First-principles data

With r2SCAN+rVV10, we obtain for one N2 molecule in low-density amorphous SiO₂ (static geometry at the minimum-energy site of one simulation cell, centre 3.19 Å from the closest atom of the guest-free glass, closest contact N···O = 3.18 Å) (remark: the glass is a bond-switching model) a Bader charge of the molecule of -0.01 e, a bond length in the molecule of 1.113 Å, a largest displacement of an atom of the glass of 0.10 Å and a strain energy of the glass of 0.00 eV.